First-principles data

Q: What does r²SCAN give for CaHf<sub>2</sub>Pd<sub>3</sub> (space group #123)?
A: The shear modulus μ is 35.3 GPa, the Young's modulus of elasticity is 95.0 GPa, the Poisson's ratio (μ) is 0.34, the crystal density is 10 g/cm3, the bulk modulus (K) is 102 GPa and the universal anisotropy index (5G_V/G<sub>R</sub> + K<sub>V</sub>/K<sub>R</sub> − 6) is 0.50.